Calculated properties

1. NbC, (001) film, about 11 Å thick, with Mo for the outermost Nb: DFT (PBE) electronic DOS in a window of about ±0.2 eV centered on the Fermi energy 0.519 states/eV per atom
2. Hf2Au (space group I4/mmm): DFT (PBEsol) electronic DOS in a window of about ±0.2 eV centered on the Fermi energy 0.363 states/eV per atom, mean Fermi velocity ⟨v_F⟩ 4.914 10⁵ m/s
3. B2 YAu (space group Pm-3m), (110) surface, 12.7 Å film: DFT (PBE) electronic DOS in a window of about ±0.2 eV centered on the Fermi energy 0.731 states/eV per atom
4. PtPd3Ni2Si3 (space group Amm2): DFT (PBEsol) electronic DOS in a window of about ±0.2 eV centered on the Fermi energy 0.217 states/eV per atom, polycrystalline shear modulus in the Voigt-Reuss-Hill approximation 68.19 GPa, isotropic Young's modulus in the Voigt–Reuss–Hill (VRH) scheme 184.7 GPa, VRH Poisson's ratio 0.354, polycrystalline longitudinal sound velocity 5.452 km/s, transverse sound velocity v_t of the polycrystalline aggregate 2.588 km/s
5. YCl (space group R-3m), isolated sheet, thickness of 2 layers: rev-vdW-DF2 electronic DOS in a window of about ±0.2 eV centered on the Fermi energy 1.652 states/eV per atom
6. Ti (space group P6/mmm), (10-10) surface, 6.6 Å film: DFT (PBEsol) electronic DOS in a window of about ±0.2 eV centered on the Fermi energy 1.828 states/eV per atom
7. CoP (space group Pnma), (100) surface, 7.5 Å film: r2SCAN meta-GGA electronic DOS in a window of about ±0.2 eV centered on the Fermi energy 0.528 states/eV per atom
8. PtCuAl4(101) surface (space group P4/mmm), 6.7 Å thin film: DFT-LDA electronic DOS in a window of about ±0.2 eV centered on the Fermi energy 0.335 states/eV per atom
9. Ca2P (space group R-3m), (11-20) surface, 6.2 Å film: DFT (PBEsol) electronic DOS in a window of about ±0.2 eV centered on the Fermi energy 0.581 states/eV per atom
10. Heusler LuCu2In(110) surface, 4.6 Å thin film: PBE+D3(BJ) electronic DOS in a window of about ±0.2 eV centered on the Fermi energy 0.499 states/eV per atom
11. CoFe (space group R-3m): DFT (PBEsol) (remark: doubtful) electronic DOS in a window of about ±0.2 eV centered on the Fermi energy 1.117 states/eV per atom, spin polarisation of the electronic states near the Fermi level -54.81 %
12. Nb3MoCo2 (space group Fmm2), (110) surface, 6.4 Å film: DFT (PBEsol) electronic DOS in a window of about ±0.2 eV centered on the Fermi energy 1.244 states/eV per atom
13. Mg2PtAg(110) surface (space group P4/mmm), 4.4 Å thin film: DFT (PBE) (remark: doubtful) electronic DOS in a window of about ±0.2 eV centered on the Fermi energy 0.407 states/eV per atom
14. TiN(001) surface, 14.9 Å thin film: DFT (PBE) electronic DOS in a window of about ±0.2 eV centered on the Fermi energy 0.467 states/eV per atom
15. Ti2IrCo2Al(010) surface (space group Amm2), 7.5 Å thin film: DFT (PBEsol) electronic DOS in a window of about ±0.2 eV centered on the Fermi energy 0.823 states/eV per atom
16. Cu2Sb, thin (001)-oriented layer, ~12 Å thick, outermost Sb replaced by Pb: PW91 electronic DOS in a window of about ±0.2 eV centered on the Fermi energy 0.406 states/eV per atom